{"compound": "HgCd2S2Se", "space_group": "P3m1, No. 156", "system": "manganese at the cadmium position (next to 3 S and 1 Se), 1/8 substitution", "method": "DFT-HSE06", "calculated widest gap near the Fermi level [eV]": 0.950, "calculated gap between filled and empty levels [eV]": 0.950, "net spin moment of the cell [μB]": 5, "largest spin moment on one atom [μB]": 4.468}
{"compound": "CoIrRu2(100) surface", "space_group": "I4/mmm, No. 139", "system": "7.4 Å thin film", "method": "SevenNet-l3i5 (machine-learned potential)", "surface energy [J/m2]": 2.85}
{"compound": "InGaNSb", "space_group": "Cm", "system": "sheet, 2 layers", "method": "r²SCAN+rVV10+SOC", "remark": "doubtful", "work function [eV]": 4.65}
{"compound": "Sn2Mn3Ta3", "space_group": "P-6m2, No. 187", "method": "LAK", "calculated band gap [eV]": 0.00}